1. Pd4Cu3Zn (I4/mmm): r2SCAN plasma energy 5.68 eV, RMS Fermi velocity 8.58 ×10⁵ m/s, ρ_0 × λ 13.4 ×10⁻¹⁶ Ω m², lowest Drude plasma frequency 5.63 eV, largest principal value of ω_p 5.79 eV, product of resistivity and electron mean free path along the most favourable axis 12.8 ×10⁻¹⁶ Ω m²
2. CrNp8S17 (C2/m): r2SCAN plasma energy 0.21 eV, RMS Fermi velocity 0.86 ×10⁵ m/s, lowest Drude plasma frequency 0.12 eV, largest principal value of ω_p 0.29 eV, product of resistivity and electron mean free path along the most favourable axis 582 ×10⁻¹⁶ Ω m², transport spin polarisation 100 %
3. ordered ScSe0.75S0.25 (Cmmm): r2SCAN plasma energy 3.54 eV, RMS Fermi velocity 4.31 ×10⁵ m/s, ρ_0 × λ 18.1 ×10⁻¹⁶ Ω m², lowest Drude plasma frequency 2.90 eV, largest principal value of ω_p 4.24 eV, product of resistivity and electron mean free path along the most favourable axis 13.7 ×10⁻¹⁶ Ω m²
4. cubic Laves phase EuRh2: r2SCAN plasma energy 4.16 eV, RMS Fermi velocity 2.77 ×10⁵ m/s, ρ_0 × λ 10.7 ×10⁻¹⁶ Ω m², transport spin polarisation -44 %
5. FePt2Be (P4/mmm): r2SCAN plasma energy 6.83 eV, RMS Fermi velocity 8.17 ×10⁵ m/s, ρ_0 × λ 9.59 ×10⁻¹⁶ Ω m², lowest Drude plasma frequency 6.61 eV, largest principal value of ω_p 7.26 eV, product of resistivity and electron mean free path along the most favourable axis 9.53 ×10⁻¹⁶ Ω m²
6. La2IrPdGe4 (Amm2): r2SCAN plasma energy 4.15 eV, RMS Fermi velocity 5.31 ×10⁵ m/s, ρ_0 × λ 16.4 ×10⁻¹⁶ Ω m², lowest Drude plasma frequency 2.26 eV, largest principal value of ω_p 4.85 eV, product of resistivity and electron mean free path along the most favourable axis 12.4 ×10⁻¹⁶ Ω m²
7. SrRh2PdGa4 (R-3m): r2SCAN plasma energy 4.42 eV, RMS Fermi velocity 5.75 ×10⁵ m/s, ρ_0 × λ 17.3 ×10⁻¹⁶ Ω m², lowest Drude plasma frequency 1.83 eV, largest principal value of ω_p 5.26 eV, product of resistivity and electron mean free path along the most favourable axis 12.8 ×10⁻¹⁶ Ω m²
8. CaRh4Ga2Si (R-3m): r2SCAN plasma energy 4.13 eV, RMS Fermi velocity 5.84 ×10⁵ m/s, ρ_0 × λ 18.3 ×10⁻¹⁶ Ω m², lowest Drude plasma frequency 3.23 eV, largest principal value of ω_p 4.52 eV, product of resistivity and electron mean free path along the most favourable axis 15.3 ×10⁻¹⁶ Ω m²
9. Au8InGe2 (C2/m): r2SCAN plasma energy 5.03 eV, RMS Fermi velocity 7.98 ×10⁵ m/s, ρ_0 × λ 16.5 ×10⁻¹⁶ Ω m², lowest Drude plasma frequency 4.80 eV, largest principal value of ω_p 5.21 eV, product of resistivity and electron mean free path along the most favourable axis 15.5 ×10⁻¹⁶ Ω m²
10. AgIn4Ga (I4/mcm): r2SCAN plasma energy 6.20 eV, RMS Fermi velocity 9.60 ×10⁵ m/s, ρ_0 × λ 13.3 ×10⁻¹⁶ Ω m², lowest Drude plasma frequency 6.12 eV, largest principal value of ω_p 6.37 eV, product of resistivity and electron mean free path along the most favourable axis 12.3 ×10⁻¹⁶ Ω m²
11. Cu2FeO4 (I41/amd): r2SCAN+U plasma energy 1.97 eV, RMS Fermi velocity 2.11 ×10⁵ m/s, ρ_0 × λ 29.2 ×10⁻¹⁶ Ω m², lowest Drude plasma frequency 0.40 eV, largest principal value of ω_p 2.40 eV, product of resistivity and electron mean free path along the most favourable axis 19.7 ×10⁻¹⁶ Ω m²
12. V3Mn (Pm-3n): r2SCAN plasma energy 3.45 eV, RMS Fermi velocity 2.23 ×10⁵ m/s, ρ_0 × λ 11.2 ×10⁻¹⁶ Ω m², transport spin polarisation 30 %
13. Zr8O2N (P-3m1): r2SCAN plasma energy 3.14 eV, RMS Fermi velocity 2.91 ×10⁵ m/s, ρ_0 × λ 15.6 ×10⁻¹⁶ Ω m², lowest Drude plasma frequency 2.05 eV, largest principal value of ω_p 3.56 eV, product of resistivity and electron mean free path along the most favourable axis 12.3 ×10⁻¹⁶ Ω m²
14. La2PdAu3Sn4 (P-4m2): r2SCAN plasma energy 4.27 eV, RMS Fermi velocity 6.34 ×10⁵ m/s, ρ_0 × λ 18.2 ×10⁻¹⁶ Ω m², lowest Drude plasma frequency 3.33 eV, largest principal value of ω_p 4.67 eV, product of resistivity and electron mean free path along the most favourable axis 15.1 ×10⁻¹⁶ Ω m²
15. Zr5Mn7 (P-1): r2SCAN plasma energy 1.35 eV, RMS Fermi velocity 1.18 ×10⁵ m/s, ρ_0 × λ 34.2 ×10⁻¹⁶ Ω m², lowest Drude plasma frequency 1.27 eV, largest principal value of ω_p 1.40 eV, product of resistivity and electron mean free path along the most favourable axis 31.8 ×10⁻¹⁶ Ω m²
16. TiPt6Zn (P4/mmm): r2SCAN plasma energy 4.50 eV, RMS Fermi velocity 4.16 ×10⁵ m/s, ρ_0 × λ 11.0 ×10⁻¹⁶ Ω m², lowest Drude plasma frequency 4.28 eV, largest principal value of ω_p 4.61 eV, product of resistivity and electron mean free path along the most favourable axis 10.7 ×10⁻¹⁶ Ω m²
17. BaPtAl9 (P63/mmc): r2SCAN plasma energy 3.93 eV, RMS Fermi velocity 6.88 ×10⁵ m/s, ρ_0 × λ 22.6 ×10⁻¹⁶ Ω m², lowest Drude plasma frequency 3.45 eV, largest principal value of ω_p 4.15 eV, product of resistivity and electron mean free path along the most favourable axis 20.2 ×10⁻¹⁶ Ω m²
18. V2NiRh3 (Cmmm): r2SCAN plasma energy 4.08 eV, RMS Fermi velocity 3.32 ×10⁵ m/s, ρ_0 × λ 11.1 ×10⁻¹⁶ Ω m², lowest Drude plasma frequency 3.60 eV, largest principal value of ω_p 4.62 eV, product of resistivity and electron mean free path along the most favourable axis 9.40 ×10⁻¹⁶ Ω m²
19. Y3BiP2 (P-3m1): r2SCAN+rVV10 plasma energy 2.79 eV, RMS Fermi velocity 5.42 ×10⁵ m/s, ρ_0 × λ 35.8 ×10⁻¹⁶ Ω m², lowest Drude plasma frequency 1.69 eV, largest principal value of ω_p 3.21 eV, product of resistivity and electron mean free path along the most favourable axis 27.6 ×10⁻¹⁶ Ω m²
20. Tl3CdNp2O9 (P-3m1): r2SCAN+U plasma energy 1.36 eV, RMS Fermi velocity 1.74 ×10⁵ m/s, ρ_0 × λ 50.0 ×10⁻¹⁶ Ω m², lowest Drude plasma frequency 0.99 eV, largest principal value of ω_p 1.51 eV, product of resistivity and electron mean free path along the most favourable axis 41.2 ×10⁻¹⁶ Ω m²
21. TaNb2Fe5B2 (P4/mbm): r2SCAN plasma energy 2.50 eV, RMS Fermi velocity 2.83 ×10⁵ m/s, ρ_0 × λ 25.0 ×10⁻¹⁶ Ω m², lowest Drude plasma frequency 1.33 eV, largest principal value of ω_p 3.90 eV, product of resistivity and electron mean free path along the most favourable axis 11.3 ×10⁻¹⁶ Ω m²
22. TiTaMoRu (P4mm): r2SCAN plasma energy 5.37 eV, RMS Fermi velocity 4.71 ×10⁵ m/s, ρ_0 × λ 9.27 ×10⁻¹⁶ Ω m², lowest Drude plasma frequency 4.88 eV, largest principal value of ω_p 5.60 eV, product of resistivity and electron mean free path along the most favourable axis 8.56 ×10⁻¹⁶ Ω m²
23. PtGe (C2/m): r2SCAN plasma energy 5.67 eV, RMS Fermi velocity 8.70 ×10⁵ m/s, ρ_0 × λ 13.9 ×10⁻¹⁶ Ω m², lowest Drude plasma frequency 5.35 eV, largest principal value of ω_p 5.86 eV, product of resistivity and electron mean free path along the most favourable axis 13.0 ×10⁻¹⁶ Ω m²
24. Y6SeS5 (C2/m): r2SCAN plasma energy 4.51 eV, RMS Fermi velocity 6.62 ×10⁵ m/s, ρ_0 × λ 17.2 ×10⁻¹⁶ Ω m², lowest Drude plasma frequency 3.50 eV, largest principal value of ω_p 5.02 eV, product of resistivity and electron mean free path along the most favourable axis 14.3 ×10⁻¹⁶ Ω m²